First-principles data

Calculations on MnP-type nickel monosilicide (+1% (001) biaxial strain) with PET-MAD-S 1.6 (machine-learned potential) yield a total energy per atom referenced to zero strain of 1.704 meV/atom and an average in-plane stress (σ$_{xx}$ + σ$_{yy}$)/2 (tensile > 0) of 2.297 GPa.

With MACE-MPA-0 (machine-learned potential), we obtain for hexagonal ordered Hf$_{0.5}$Ti$_{0.5}$N (space group P$\bar{6}$m2, #187) (+0.75% shear deformation between [11$\bar{2}$0] and [1$\bar{1}$00]) a total energy per atom referenced to zero strain of 0.323 meV/atom and a shear stress σ$_s$ of 1.299 GPa.